According to HISS, the (001) surface of KHSeO3 (potassium hydrogen selenite) (P-1) (film thickness 11.7 Å) (remark: doubtful: it includes the strain energy of another functional's geometry) has a surface formation energy of 0.09 J/m^2.
At the HISS level, ilmenite-type nickel titanate(11-20) (film thickness 7.5 Å) (remark: not the ground state) shows a largest atomic spin magnetic moment of 1.771 Bohr magnetons.
According to rev-vdW-DF2, VOBr2I (C2/m) has an E_form of -1.36 eV atom⁻¹.
According to SOGGA, a (100) thin film of TiMn2Ga3 (~8 Å slab cut parallel to {110} of the tetragonal parent structure, with Sn occupying the outermost Ga sites) has a total magnetic moment per atom of 0.85 μB/atom.
According to SevenNet-0 (machine-learned potential), KTlO2 (R-3m) has an atomic volume of 16.5 Å³ per atom.
According to GGA-PBEsol, Re2WNi12 (I4/m) has a calculated bandgap energy of 0.00 eV.
According to rev-vdW-DF2, Ba2Au4Zn3Ga (P-4m2) has an average DOS within approximately ±0.4 eV of the Fermi level of 0.476 states/eV per atom.
At the PET-OMat-S (machine-learned potential) level, Ge substituting for Ga in ScGaAl2N4 (Cmmm) (1 in 4) shows a ΔE_sub of 1.30 eV.
According to PBEsol+D3(BJ), a neutral V_In center (site 8 of 8) in ordered InP0.375Sb0.625 (R3m) (relative to the pure elements, supercell of 48 atoms) (remark: doubtful: it includes the strain energy of another functional's geometry) has an energy of formation of 2.72 eV.
According to WC, a neutral Si vacancy in BaMgSi (Pnma) (24-atom cell, from the pure elements) (remark: doubtful: it includes the strain energy of another functional's geometry) has an energy of formation of 2.19 eV.
According to HSE, a neutral Cu_Au center in ZrAuCu4 (F-43m) (24 atoms per supercell) has an average DOS within approximately ±0.4 eV of the Fermi level of 0.348 states/eV per atom.
According to r²SCAN, RbSrCl2Br(100) (P4/mbm) (film thickness 11.4 Å) has a surface formation energy of 0.26 J/m^2.
At the SCAN level, a neutral S_Pb center in PbCdSnS3 (P3m1) (24 atoms per supercell) shows a calculated largest energy gap near the Fermi level of 0.938 eV and a calculated ε(lowest unoccupied) − ε(highest occupied) of 0.938 eV.
According to GGA-PBEsol, Pb3CdSnS5 (R3m) (remark: doubtful: the gap is so narrow that the bands may be inverted) has a conduction-band effective mass of 0.14 m₀.
At the r²SCAN level, LaYPt2 (Amm2) shows an average DOS within approximately ±0.4 eV of the Fermi level of 0.654 states/eV per atom.
At the HSE level, Pd8Cd7AuBi2 (C2) shows an average DOS within approximately ±0.4 eV of the Fermi level of 0.297 states/eV per atom.